| Compound | Space group | System | Functional | Remark | Result |
|---|---|---|---|---|---|
| vacuum-separated HfO₂ (010) slab containing 6 cation planes and constructed from the antipolar orthorhombic structure (space group Pbca) | - | Miller indices refer to a 10.0 × 5.2 × 5.0 Å cell, 2 O per 50 Å² cell on each surface replaced by 2 F each | PBEsol on r2SCAN+rVV10 geometries | not checked against measurements; the bare film is only metastable | ΔE per O → 2 F exchange vs. the bare slab (HF in, H₂O out, negative if favorable) -2.799 eV |
| 2H-aluminum nitride | - | Os dopant on an Al site, charge +3, spin 1, about C3v symmetry, nucleus: Al with 4 N at 1.86 to 2.01 Å, 3.23 Å from the atom with the most spin, mean of 3 alike | PBEsol on HSE06 geometries | - | ²⁷Al quadrupolar coupling constant 11.0 MHz; net unpaired spin inside the atomic Voronoi polyhedron 0.015 electrons |
| the reaction SiH(CH3)3* → Si(CH3)3* + H* on Mo(110) precovered with 10.7 O per nm² | - | 1.12 nm² cell | RPBE//rev-vdW-DF2 | the layer has a lower arrangement that the search missed; the barrier may be too high, as the path starts above the reactants' lowest state; the saddle has no imaginary mode on a rigid slab; any barrier to entering the layer is left out | apparent activation energy relative to the gas-phase reactant 1.17 eV |
| hexagonal La2O3 | P-3m1 | Hf on La's site next to a vacancy of O, charge 0, spin 1/2, on the O site with 4 La at a mean 2.39 Å, about Cs symmetry, nucleus: La with 7 O at 2.37 to 2.88 Å, 3.75 Å from the atom with the most spin, mean of 2 alike | r2SCAN on HSE06 geometries | this charge is never the stable one | net unpaired spin inside the atomic Voronoi polyhedron 0.040 electrons |
| α-cristobalite SiO₂(101) surface with 4.9 single silanol groups per nm² | - | band of the Si-O stretch of OH bonded to Si (the lower in wavenumber of 2 such; 3 modes per cell) at the reacting site after the step Ge-O-H* + HfCl4 → Ge-O-HfCl3* + HCl (earlier: GeCl4 binds at O-H and loses Cl as HCl, then H2O replaces the grafted group's Cl with OH, releasing HCl (three times)), 1.6 nm² per periodic cell | GGA-PBEsol | the product may have lower forms | mean internuclear distance r of the bonds taking part in the stretch 1.635 Å |
| the reaction Ru(Me-amd)2(CO)2* → Ru(Me-amd)2(CO)* + CO* on Ru(0001) precovered with 5.0 CH3 per nm² | - | 1.59 nm² cell, Me-amd: N,N'-dimethylacetamidinate | rev-vdW-DF2 | this method missed its lab check on clean surfaces' barriers; any barrier to entering the layer is left out | apparent activation energy relative to the gas-phase reactant -1.52 eV |
| 4H-SiC | P63mc | Au on Si's site, 4H polytype, charge 0, spin 3/2, on the hexagonal site of Si, about C3v symmetry, nucleus: C with 3 Si at 1.85 to 1.86 Å and 1 Au at 2.12 Å, 2.12 Å from the atom with the most spin, mean of 3 alike | PBEsol on HSE06 geometries | - | A_iso(¹³C) 7.93 MHz; anisotropic ¹³C HFC A_aniso (A∥ = A_iso + 2A_aniso) 8.83 MHz; net unpaired spin inside the atomic Voronoi polyhedron 0.352 electrons |
| β-gallium(III) oxide | C2/m, no. 12 | defect pair of a Zr dopant on a Ga site and interstitial O, charge +1, on the Ga site with 6 O at 1.94 to 2.07 Å and the O site with 3 Ga at 1.84 to 1.94 Å, atom: Ga with 5 O at 1.82 to 2.05 Å, 2.1 Å from the defect | r2SCAN ΔSCF | such values missed their lab check, which had only other elements | Ga 2p core-level shift relative to the same site in the perfect crystal 0.78 eV; ΔE_B(Ga 2p) relative to the perfect-crystal Ga site average 0.83 eV; initial-state contribution to the Ga 2p core-level shift relative to the same site in the perfect crystal 0.75 eV; screening contribution to the Ga 2p binding-energy shift with respect to the corresponding site in the pristine crystal 0.03 eV |
| θ-aluminum oxide | - | defect pair of a missing Al atom and an interstitial H atom, defect charge 0, C1 point symmetry | r²SCAN | - | hydrogen–oxygen bond distance in the defect center 0.966 Å; H···A distance (A = nearest acceptor faced by the defect H, here O) 2.123 Å; net spin magnetic moment 2 μB |
| a-In-Ga-O (cation ratio In:Ga = 1:5) | - | O atom (bonded to 1 In and 2 Ga; 2.72 Å from the defect) at interstitial H (charge -1; as H on metal; nearest metals Ga at 1.5 Å, In at 2.2 Å, Ga at 2.7 Å, Ga at 3.1 Å and Ga at 3.2 Å) | r²SCAN | such values missed their lab check; a learned potential made the glass; usually not the lowest form at this charge | oxygen-17 quadrupolar coupling C_Q -5.30 MHz; asymmetry parameter of the nuclear quadrupole interaction 0.65 |
| CF2 adsorbed on hydroxylated monoclinic ZrO2(001), with 7.5 bridging OH per nm² | - | coverage 0.93 per nm², intact | r2SCAN+rVV10 | at best metastable, as a reacted form is lower in r2SCAN+rVV10 | shortest C_ads–Zr_surf bond distance 2.26 Å; shortest C_ads–O_surf bond distance 1.39 Å; length of the shortest O-H···F H-bond, measured from the surface H atom to the acceptor 1.67 Å; largest Δd(C-F) on adsorption 0.096 Å |
| H₂* dissociation to 2 H* on CO/Ir(111) at a coverage of 7.8 CO/nm² | - | slab cell with a surface area of 1.03 nm² | optB88-vdW//rev-vdW-DF2 | the same calculation in rev-vdW-DF2 missed its lab check on clean surfaces' barriers; DFT didn't follow the whole path | activation energy from the adsorbed reactant 0.21 eV; reverse barrier referenced to the products adsorbed separately 0.82 eV; apparent activation energy relative to the gas-phase reactant 0.13 eV |
| Pt₂Si (diplatinum silicide) | I4/mmm, no. 139 | free-standing 1.43 nm thick (112) film, conduction along [11̄0] at 300 K, 7 atomic planes thick | PBEsol + non-self-consistent spin-orbit coupling on rescaled r2SCAN geometries | not checked against measurements | ballistic conductance divided by width (G_b/W) 6.68 G₀/nm; G_ballistic/A 0.364 ×10¹⁵ S/m²; Sharvin conductance per unit area relative to the bulk value 0.707; σ/σ_bulk (same constant τ) 0.386 |
| hydroxylated wurtzite ZnO(0001), with 5.6 bridging OH per nm² | - | C atom (in CH3In; bonded to 3 H and In) of the adsorbed product of the step O-H* + O-InMe2* → (O)2InMe* + CH4 (earlier: InMe3 binds at O-H and loses Me as CH4), coverage 0.92 per nm² | PBEsol ΔSCF on r2SCAN+rVV10 geometries | not checked against measurements; the slab has an unscreened polarization field; the product may have lower forms | C 1s XPS chemical shift vs. gas-phase In(CH3)3 (C bonded to 3 H and In) -1.71 eV |
| bare TiN(100) | - | ordered monolayer of the sulfonic acid C10H5F17O3S (R-SO3H → RSO3* + ½ H2, R = 1H,1H,2H,2H-perfluorodecyl), 3.2 molecules per nm², 2 per cell | optB88-vdW on rev-vdW-DF2 geometries | not checked against measurements; noisy by about 0.05 eV | substrate work function before coating 3.19 eV |
| (001) slab in vacuum with 6 cation layers cleaved from bulk α-PbO₂-type TiO₂ (space group Pbcn) | - | Miller indices referred to a 4.5 × 5.5 × 4.9 Å cell, 2×1 surface cell, 5 H₂O adsorbed per 50 Å² cell on each surface | r2SCAN on r2SCAN+rVV10 geometries | the same calculation in r2SCAN+rVV10 missed its lab check | surface energy σ (mean of both faces, relative to the crystal and free H2O at 0 K) -0.5 J m⁻²; integral adsorption energy per H₂O, starting from the uncovered film (negative for exothermic uptake) -1.110 eV |
| gas-phase ligand exchange PtH2(CH3)Cp + AlH3 → PtH3Cp + AlH2(CH3) | - | - | PW6B95-D3(BJ)//ωB97X-D3(BJ) | not checked against measurements | enthalpy of reaction at 298 K -69.7 kJ mol⁻¹ |
| otherwise hydrogen-covered silicon (110) surface | - | reaction GeH4(g) → GeH3* + H* (dissociative adsorption) at two top atoms that face each other across a trough (bare Si and bare Si), in-plane supercell area 1.25 nm² | r2SCAN+rVV10 | the saddle may be that of another motion | ZPE correction to the activation barrier, relative to the adsorbed state -0.02 eV; zero-point vibrational energy (ZPVE) correction to the TS energy, relative to the separated reactants 0.01 eV |
| bare β-Si3N4(0001) | - | surface N atom (bonded to 2 Si, and to Ta of the adsorbate; 0.2 Å below the adsorbate-free surface's top heavy atom) beside intact adsorbed TaCl5, coverage 0.67 per nm² | r2SCAN on r2SCAN+rVV10 geometries | the surface is metastable, as it has a lower form; partly dissociated, with a bond stretched by over 18%; less sure, as electrons probably drifted into a level that the hole pulls down | Bader charge of N with the core hole (hole charge included) -1.56 e |
| amorphous indium gallium zinc oxide with an atomic ratio of In:Ga:Zn = 1:4:1 | - | O atom (bonded to 1 In and 2 Ga at 1.86 to 2.19 Å), no defects, quench #3 | r2SCAN with semicore states | such values missed their lab check; a learned potential made the glass | oxygen-17 quadrupolar coupling C_Q 3.80 MHz |
| P-substituted β-Ga₂O₃ (C2/m, P on Ga sites, P/(P+Ga) = 4.17 at.%, 1.6×10²¹ cm⁻³) | - | periodically repeated neutral dopants, site with 4 O neighbors and point symmetry m, r2SCAN lattice constants of the pristine host, no SOC | LAK on r2SCAN geometries | not checked against measurements; another form is close in energy, and other methods may prefer it | calculated ⟨E⟩ − E_VBM of the P s gap level 2.50 eV; calculated lowest energy of the P-derived s level in the gap, relative to the valence band maximum 2.29 eV; calculated top of the P s level in the gap above the valence band edge 2.56 eV; electron filling of the in-gap P s impurity band 100 %; phosphorus share of the phosphorus s level in the band gap 33 % |
| Ge(111), with one H on each top Ge atom | - | etch step (*Ge)3Ge(OCH3) + HF(g) → (*Ge)2GeF(OCH3) + *GeH (HF breaking the Ge-Ge back bond), 1.25 nm² cell | transition-state theory on rev-vdW-DF2//r2SCAN+rVV10 | r2SCAN+rVV10 missed its lab check on barriers | log10 of the rate of passing over the activation barrier in s⁻¹ per available site, gas reactant at 1 Torr, 25 °C -21.4; log10 of the rate of passing over the activation barrier in s⁻¹ per available site, gas reactant at 1 Torr, 250 °C -10.9; log10 of the rate of passing over the activation barrier in s⁻¹ per available site, gas reactant at 1 Torr, 600 °C -5.2; log10 k_ads→TS (s⁻¹) at 25 °C, adsorbed state as reactant -20.3; log10 k_ads→TS (s⁻¹) at 250 °C, adsorbed state as reactant -6.2; log10 k_ads→TS (s⁻¹) at 600 °C, adsorbed state as reactant 1.4 |
| gaseous Mo(N(CH3)2)F4 | - | - | ωB97M-V//ωB97X-D3(BJ) | - | ground-state spin multiplicity (2S+1) 2 |
| cubic yttria | Ia3̄, no. 206 | defect pair of an Al dopant on an Y site and a Hf dopant on an Y site, most favourable atomic arrangement for each defect charge | r²SCAN | not checked against measurements | minimum eigenvalue of the elastic dipole tensor P(q = +1), electron chemical potential at the VBM (positive for a defect that expands the host) -25.1 eV; middle of the three eigenvalues of the elastic dipole P, charge state q = +1, Fermi level pinned at the VBM, P > 0 for expansion -12.6 eV; largest principal value of the elastic dipole tensor in charge state +1 with the Fermi level at the VBM (positive for lattice expansion) -8.6 eV |